{"compound": "ZrSiTe", "system": "2D sheet", "method": "DFT-PBEsol", "remark": "without LO-TO splitting", "highest-frequency Γ mode without LO–TO splitting [cm⁻¹]": 338}
{"compound": "CoGaGe", "space_group": "P4/nmm", "system": "+2.4% biaxial strain in the (001) plane, other dimensions held", "method": "rMS-RPBEl", "computed E_gap [eV]": 0.00}
{"compound": "PbHgTe2", "space_group": "C2/m", "system": "R-3m order", "method": "OFR2", "remark": "doubtful: it includes the strain energy of another functional's geometry", "energy difference ΔE with respect to the C2/m ordered configuration [meV atom⁻¹]": 2.472}
{"compound": "Ru₂Ag₂Co", "space_group": "R3m", "method": "MACE-MPA-0 (machine-learned potential)", "minimum optical phonon frequency ω_min at the Γ point (imaginary modes negative) [cm⁻¹]": 46.16}
{"compound": "BiGaAs₂", "space_group": "R3m", "method": "mBEEF", "remark": "doubtful: it includes the strain energy of another functional's geometry", "enthalpy of formation [eV per atom]": 0.08}
{"compound": "Cu₂Ag₆In", "space_group": "Immm", "method": "DFT-r2SCAN", "enthalpy of formation [eV per atom]": 0.06}
{"compound": "HfZr₂S₆", "space_group": "P3̄1m", "system": "on the lattice of HfTi2S6", "method": "rev-vdW-DF2", "elastic stiffness constant C33 [GPa]": 83.32, "elastic stiffness constant C44 [GPa]": 20.32, "νH": 0.249}
{"compound": "SnGe₅S₂Se₄", "space_group": "C2/m", "method": "PET-MAD-S 1.6 (machine-learned potential)", "K0 [GPa]": 38}
{"compound": "CoAl₂SO₈", "space_group": "Cmmm", "system": "+1.6% biaxial strain in the (001) plane, other dimensions held", "method": "DFT-HSE06", "computed E_gap [eV]": 1.72}
{"compound": "Cu₆CoNi", "space_group": "P6̄m2", "method": "PET-OMat-S (machine-learned potential)", "average volume per atom [Å^3/atom]": 11.5}
{"compound": "Hg₄S₂SeTe", "space_group": "P3m1", "method": "DFT-r2SCAN", "enthalpy of formation [eV per atom]": -0.17}
{"compound": "Mn₃Fe₂Pd", "space_group": "P3m1", "method": "DFT-PBEsol", "remark": "not the ground state; doubtful", "net magnetization [μB/atom]": 0.40}
{"compound": "ZnSc2GeO6", "space_group": "P-3m1", "method": "SevenNet-l3i5+D3(BJ) (machine-learned potential)", "minimum optical phonon frequency ω_min at the Γ point (imaginary modes negative) [cm⁻¹]": 47.79}
{"compound": "AuAg", "space_group": "I4₁/amd", "system": "started as I41/amd", "method": "WC", "near-Fermi-level density of states (DOS, window half-width ≈ 0.2 eV) [states/eV per atom]": 0.261, "mean Fermi speed [10⁵ m/s]": 12.20}
{"compound": "CrBr2", "space_group": "C2/m", "method": "r2SCAN+rVV10", "average volume per atom [Å^3/atom]": 26.5}
{"compound": "Ag6InSb", "space_group": "I4/mmm", "method": "DFT-PBEsol", "near-Fermi-level density of states (DOS, window half-width ≈ 0.2 eV) [states/eV per atom]": 0.254, "polycrystalline shear modulus in the Voigt-Reuss-Hill approximation [GPa]": 21.51, "E_Hill [GPa]": 60.04, "elastic stiffness constant C11 [GPa]": 143.9, "elastic stiffness constant C12 [GPa]": 56.72, "elastic stiffness constant C13 [GPa]": 81.03}
{"compound": "LiAs3O8", "space_group": "C2/m", "method": "DFT-r2SCAN", "average volume per atom [Å^3/atom]": 11.5}
{"compound": "MgHf₂Ni₉", "space_group": "P4/mmm", "system": "+1.6% biaxial strain in the (001) plane", "method": "PET-OMat-S (machine-learned potential)", "average volume per atom [Å^3/atom]": 12.7}
{"compound": "CaEuFe4Si4", "space_group": "Cmmm", "system": "-1% biaxial strain in the (010) plane", "method": "DFT-PBEsol", "average volume per atom [Å^3/atom]": 14.8}
{"compound": "HgWO₄", "space_group": "C2/c", "method": "TASK", "computed E_gap [eV]": 3.13}
{"compound": "Mg2Cd2HgTe5", "space_group": "Cm", "system": "-2% biaxial strain in the (001) plane", "method": "DFT-r2SCAN", "harmonic average of the effective mass of holes over crystal directions [m₀]": 0.282, "strain energy [meV atom⁻¹]": 4.541, "half-trace of the in-plane stress tensor (compression negative) [GPa]": -1.018}
{"compound": "TiMnPdCd", "space_group": "Pmmm", "method": "PET-OMat-S (machine-learned potential)", "remark": "doubtful: it relaxed to a cell whose proportions differ from the given one's by over 8%", "minimum optical phonon frequency ω_min at the Γ point (imaginary modes negative) [cm⁻¹]": 71.15}
{"compound": "RaPtCl₆", "space_group": "R3̄m", "system": "+1.5% biaxial strain in the (0001) plane", "method": "DFT-PBEsol", "median optical transition energy [eV]": 5.690, "strain energy [meV atom⁻¹]": 0.767, "half-trace of the in-plane stress tensor (compression negative) [GPa]": 0.417}
{"compound": "W4Cr3ReSn4", "space_group": "Amm2", "method": "DFT-HSE06", "average volume per atom [Å^3/atom]": 17.2}